DFT results

MgSc2In in Pmmm, no. 47 by PET-OMat-S (machine-learned potential) → Hill-averaged shear modulus GH 26.35 GPa, Young's modulus (Voigt–Reuss–Hill average) 68.46 GPa, Poisson's ratio (Voigt–Reuss–Hill average) 0.299, polycrystalline longitudinal sound velocity 4.699 km s⁻¹, polycrystalline transverse sound velocity 2.516 km s⁻¹, Debye temperature from elastic constants 294.9 K